Simulation summary

Formula; System; Theory; Remark; Enthalpy change from the free reactants at 298 K [kJ/mol]
reactant complex of the gas-phase oxidative addition RhCp(CO) + H2S → RhHCp(SH)(CO); 2S+1 = 1; PBE0-D3(BJ)//ωB97X-D3(BJ); not checked against measurements; -137.3
intermediate of the gas-phase protolysis Ru(dmpd)2 + HI → Ru(dmpd)I + Hdmpd; "singlet, whose only reacting bonds are the old Ru-C and the new H-C; Hdmpd: 2,4-dimethyl-1,3-pentadiene, dmpd: 2,4-dimethylpentadienyl"; ωB97M-V//ωB97X-D3(BJ); not checked against measurements; -4.0
pre-reaction complex of the gas-phase protolysis Al(CH3)2Cl + CH3C(O)OH → Al(CH3C(O)O)(CH3)Cl + CH4; 2S+1 = 1; r2SCAN-D4//ωB97X-D3(BJ); not checked against measurements; -128.5
encounter complex of the gas-phase protolysis ZnCl2 + CH3CH(CH3)OH → Zn(CH3CH(CH3)O)Cl + HCl; 2S+1 = 1; ωB97M-V//ωB97X-D3(BJ); not checked against measurements; -78.9
the reactant complex of the gas-phase abstraction Rh(MeCp)(chd) + Br → Rh(cyclo[C(CH2)CHCHCHCH])(chd) + HBr; "doublet; chd: 1,3-cyclohexadiene"; ωB97M-V//ωB97X-D3(BJ); not checked against measurements; -95.0
the product complex of the gas-phase ligand exchange BBr3 + Al(N(CH3)2)3 → BBr2N(CH3)2 + Al(N(CH3)2)2Br; singlet; PW6B95-D3(BJ)//ωB97X-D3(BJ); not checked against measurements; -306.5
the product complex of the gas-phase ligand exchange Ir(hfac)(CO)2 + AlCl3 → IrCl(CO)2 + Al(hfac)Cl2; "singlet; hfac: hexafluoroacetylacetonate"; PW6B95-D3(BJ)//ωB97X-D3(BJ); not checked against measurements; -149.5
the reactant complex of the gas-phase ligand exchange MoHCp(CO)3 + Al(CH3)3 → Mo(CH3)Cp(CO)3 + AlH(CH3)2; singlet; PBE0-D3(BJ)//ωB97X-D3(BJ); not checked against measurements; -37.8